r2SCAN predicts that Mn_Cu in GdAgCu4 (F-43m, no. 216) (substituted fraction x = 1/16) has a density of electronic states g(E) within roughly 0.4 eV on either side of the Fermi level of 0.440 states/eV per atom, a spin polarization near EF of -5.53 %, a M_tot per cell of 33.16 μB and a largest atomic spin magnetic moment of 6.848 μB.
r²SCAN+SOC gives the (001) surface of ZrIr (Cmcm) (4.3 Å film) (remark: doubtful: it includes the strain energy of another functional's geometry) a surface energy σ of 1.92 J m-2.
r²SCAN+rVV10 predicts that the (110) surface of NiCuZnAl (P4mm) (8.2 Å film) has a density of electronic states g(E) within roughly 0.2 eV on either side of the Fermi level of 0.373 states/eV per atom.
HSE06 gives Fr2KCl3 (P-3m1, no. 164) a theoretical E_gap of 5.62 eV.
WC predicts that Hf5ZrN4O6 (Cm) (remark: doubtful: it includes the strain energy of another functional's geometry) has a formation energy of -3.00 eV per atom.
r2SCAN predicts that CoPt2Cu (I4/mmm) has a total magnetic moment per atom of 0.66 μB/atom.
HISS gives Cd_Ag in Ag3Sn (Pm-3m, no. 221) (substituted fraction x = 1/24) a density of electronic states g(E) within roughly 0.4 eV on either side of the Fermi level of 0.255 states/eV per atom.
r2SCAN predicts that PdTe5 (P2/m) has a density of electronic states g(E) within roughly 0.2 eV on either side of the Fermi level of 0.382 states/eV per atom.
HSEsol predicts that a (11-20) slab of MgCdSe2 (R-3m, no. 166) (slab thickness = 5.9 Å) has a theoretical E_gap of 0.00 eV.
r²SCAN+D3(BJ) predicts that Rb_Ba (site 1 of 2) in nine-layer rhombohedral barium ruthenium trioxide (16.7% Rb-doped) has a density of electronic states g(E) within roughly 0.4 eV on either side of the Fermi level of 0.551 states/eV per atom.
PBEsol predicts that In_Sn in Pd7Sn (Fm-3m, no. 225) (substituted fraction x = 1/4) has a density of electronic states g(E) within roughly 0.4 eV on either side of the Fermi level of 1.135 states/eV per atom.
DD-RSH-CAM gives a neutral C interstitial in Si7C (I-42m) (32-atom cell) a theoretical largest gap near EF of 0.655 eV and a theoretical E_gap (HOMO-LUMO) of 0.655 eV.
vdW-DF-cx predicts that a (110) slab of Rh5Pt (P4/mmm, no. 123) (slab thickness = 5.7 Å) (remark: doubtful: it includes the strain energy of another functional's geometry) has a surface energy σ of 2.91 J m-2.
HISS gives Ag_Rh (site 1 of 2) in SrRh2 (P63/mmc, no. 194) (4.17% Ag-doped) a density of electronic states g(E) within roughly 0.4 eV on either side of the Fermi level of 0.519 states/eV per atom.
PBEsol gives the (11-20) surface of wurtzite MnTe (P63mc) (4.4 Å film) (remark: not the ground state) an electron affinity (EA) of 4.36 eV.
r2SCAN predicts that Ga_B in Y2Ru2BSi2 (C2/m, no. 12) (substituted fraction x = 1/4) has an a of 10.85 Å, a lattice constant b of 4.186 Å, a c-axis lattice parameter of 6.966 Å, an average distance from the dopant site to its 2 nearest neighbors of 2.244 Å and a volume change per atom of 3.004 %.
HSE06 predicts that a slab cut parallel to the (001) plane of NbNi2 (about 11 Å thick, orientation given in the ordered crystal's axes, with tungsten in place of the outermost niobium) has a WF of 5.02 eV.
r2SCAN predicts that a slab cut parallel to the (110) plane of barium vanadium trisulfide (slab thickness of about 11 Å) has a total magnetic moment per atom of 0.14 μB/atom.
MACE-MPA-0 (machine-learned potential) gives Ti2VMo2 (R-3m, no. 166) a bulk modulus B0 of 158 GPa.
PET-OMat-S (machine-learned potential) predicts that a (010) slab of Ta2NiGe (P21/m, no. 11) (slab thickness = 5.4 Å) has a surface energy σ of 2.23 J m-2.
SevenNet-l3i5 (machine-learned potential) predicts that a neutral As vacancy (site 2 of 5) in Ga8P3As5 (Cm) (32-atom cell, from the pure elements) has a defect formation energy of 2.61 eV.
HSE06 gives a (100) slab of YRuO3 (Pnma, no. 62) (slab thickness = 11.6 Å) a total magnetic moment per atom of 0.20 μB/atom.
PET-OMAD-S (machine-learned potential) predicts that a (110) slab of MgSc2Zn (P4mm, no. 99) (slab thickness = 11.1 Å) has a surface energy σ of 1.07 J m-2.
PBEsol gives Pt5Sn (C2/m, no. 12) a density of electronic states g(E) within roughly 0.4 eV on either side of the Fermi level of 0.790 states/eV per atom.
r2SCAN gives Ta3NbN5 (Cm, no. 8) an average distance from Ta to its 6 nearest neighbors of 2.152 Å and an average distance from Nb to its 6 nearest neighbors of 2.188 Å.
r2SCAN gives WTi3Mo2C6 (C2/m) a volume of 10.2 Å3/atom.
r2SCAN predicts that a (100) slab of Co2PdNi (I-4m2, no. 119) (slab thickness = 7.3 Å) has a WF of 4.64 eV.
r²SCAN+rVV10 gives a 2D sheet of YFBr2 an ionization potential (IP) of 7.78 eV.
PBEsol predicts that Pd4As (P-421c, no. 114) has a density of electronic states g(E) within roughly 0.2 eV on either side of the Fermi level of 0.579 states/eV per atom, a modulus of rigidity (Hill average) of 39.90 GPa, an E_Hill of 111.4 GPa, a c11 of 243.5 GPa, a c12 of 146.1 GPa and a c13 of 156.4 GPa.
HSE06 predicts that neutral H_i in SnGe13 (R3m, no. 160) (cell size N_atoms = 42) has a theoretical largest gap near EF of 0.304 eV and a theoretical E_gap (HOMO-LUMO) of 0.000 eV.
HSE06 predicts that neutral Sn_Se (next to 5 Pb and 1 Sn) in Pb3SnSe4 (P-1, no. 2) (cell size N_atoms = 32) has a theoretical E_gap (HOMO-LUMO) of 0.000 eV.
MS1 gives a (001) slab of ZnVO3 (P-1, no. 2) (slab thickness = 10.0 Å) a total magnetic moment per atom of 0.20 μB/atom.